Calculated properties

Task: estimate the r2SCAN result for an O atom (bonded to 2 In and 2 Ga; 3.35 Å from the defect) at interstitial H (charge -1; as a hydroxyl; nearest metals Ga at 2.6 Å, In at 2.6 Å, In at 2.6 Å, In at 2.7 Å and In at 3.2 Å) in amorphous oxide of In and Ga in the atomic ratio 1:1 (remark: not checked against measurements; a learned potential made the glass; it may ionize in a larger cell; metals trap two of the electrons, and in HSE06 such forms are almost never as stable as charge +1; without the cell's charged background, about 0.2 eV higher per unit of positive charge; with the core hole its sign may differ).
Answer: O 1s XPS binding energy shift (initial-state approximation) referenced to the mean of all O sites in the defect-free film 0.09 eV and initial-state O 1s core-level shift (CLS) from the same atom's binding energy in the pristine structure -0.38 eV

Q: What does B3LYP-D4/C-PCM give for the first intermediate in the aqueous cleavage of the Si-O bond of Si(OH)F2-OSiH3 (a cluster model of SiO2) by NH2O⁻ (3 further explicit waters, etchant at 1 mol/L, associative path; at this point: adduct)?
A: The Si–O distance to the leaving group is 1.666 Å.

Task: estimate the DD-r²SCAN result for a vacant Ge site (Va$_{\mathrm{Ge}}$) in zinc-blende SiGe (alloy with ordered site occupancy, spin-only moment 1 μ_B at charge state -1, 2 μ_B at charge state -2) (remark: the same atoms are lower as another defect; the spin is unsure).
Answer: offset ΔQ of the potential energy curve minima for charge states -1 and -2 3.20 amu^½ Å and ΔR$_{max}$ between charge states -1 and -2 0.19 Å

Task: estimate the optB88-vdW//rev-vdW-DF2 result for the reaction CO* → C* + O* on Rh(111) precovered with 4.0 C per nm² (1.01 nm² cell) (remark: the same calculation in rev-vdW-DF2 missed its lab check on clean surfaces' barriers; the layer rearranges into a higher form than its reference, and a lower one may exist).
Answer: energy barrier for the surface reaction from the adsorbed initial state 3.38 eV, E$_{a}$,rev (from separately adsorbed products) 1.62 eV, E$_{TS}$ relative to the gas-phase reactant 1.56 eV and change in transition-state energy from the clean surface, with both energies relative to the gas 0.72 eV

Task: estimate the r2SCAN result for a near-interface Ge dangling bond with two Si and one Ge back-bonds at SiO$_{2}$ on strain-relaxed Si$_{0.5}$Ge$_{0.5}$(001) (0.5 Å into the Si0.5Ge0.5 from interface 2, total charge 0, reaction: Ge• + H2 → Ge-H + H) (remark: one path at one site in one model; the released atom ends up bonded, not free; the same calculation in HSE06 missed its lab check).
Answer: reverse activation energy 0.93 eV

Q: What does r2SCAN give for off-center H on Al's site in Al3Nb [I4/mmm] (the 2b Al site, D022 structure) (remark: not checked against measurements)?
A: The ΔE$_{f}$ relative to the most stable H site (Al-rich limit set by E$_{f}$ = 0 for a native defect) is 2.09 eV, the ΔE$_{f}$ relative to the most stable H site (Nb-rich limit set by E$_{f}$ = 0 for a native defect) is 0.70 eV and the formation energy relative to the most stable H site, at the midpoint of the chemical potential range is 1.25 eV.

Task: estimate the rev-vdW-DF2 result for the reaction AlH2* + CuCl* → AlH2Cl* + Cu* on Cu(111) (remark: this method missed its lab check; the saddle is only one stage's, and another may be higher; a lower minimum lies just before the saddle; DFT didn't follow the whole path; the top lies below the separated reactants or products).
Answer: E$_{act}$ vs. separately adsorbed reactants -0.11 eV

Q: What does transition-state theory on r²SCAN+rVV10 give for the reaction Si-O + HF → Si-F + H-O of one molecule with one Si-O bond in organosilicate glass (SiCOH) with CH3/Si = 1 (Si$_{22}$C$_{22}$O$_{33}$H$_{66}$ model) (at a typical Si–O–Si linkage of 133°, breaking bond 1.63 Å, target Si bonded to 3 O and 1 C, leaving O to 2 Si) (remark: not checked against measurements; the glass is a bond-switching model; no tunnelling or back reaction)?
A: The common logarithm of the preexponential factor A in s⁻¹ (T = 25 °C, zero-point contribution included) is 12.9, the log₁₀ k (k in s⁻¹, from the reactant complex, 400 °C) is 3.7, the log10(r/s⁻¹) for the per-bond rate r at 400 °C and an equilibrium gas pressure of 1 bar is -1.2, the common logarithm of the preexponential factor A in s⁻¹ (T = 400 °C, zero-point contribution included) is 12.3, the log₁₀ k (k in s⁻¹, from the reactant complex, 900 °C) is 7.2 and the log10(r/s⁻¹) for the per-bond rate r at 900 °C and an equilibrium gas pressure of 1 bar is 1.7.